Calculations on Rb2W4O13 (P6) with r2SCAN yield an E_f of -2.37 eV per atom.
With r2SCAN+rVV10, we obtain for hexagonal As1 Hg1 Na1 (P6_3/mmc, hexagonal) an E_f of -0.32 eV per atom.
Calculations on cubic cesium magnesium fluoride (Pm-3m, cubic) with HSE06 yield an E_f of -3.28 eV per atom.
With r2SCAN, we obtain for Hg2GeS4 (I-42m) an E_f of -0.30 eV per atom.
Calculations on hexagonal Ni3 Sn1 (P6_3/mmc, hexagonal) with r2SCAN yield an E_f of -0.13 eV per atom. In the lab, Ni3 Sn1 (P63/mmc) shows a formation enthalpy of -99.6 kJ/mol, or -0.258 eV/atom (LT, 298 K, nominal composition Ni0.74Sn0.26, tin solution calorimetry).
Calculations on trigonal Au2 P1 Rb1 (P-3m1, trigonal) with r2SCAN+rVV10 yield an E_f of -0.18 eV per atom.
Calculations on tetragonal Bi4 Nb1 (P4/mcc, tetragonal) with r2SCAN+rVV10 yield an E_f of -0.01 eV per atom.
Calculations on trigonal Ge2 H3 Na1 O1 (P-3m1, trigonal) with r2SCAN+rVV10 yield an E_f of -0.54 eV per atom.